Computed values

We ran DFT-r2SCAN on CsNa2Be6(BO3)5 (space group C2) and found that its static relative permittivity is 6.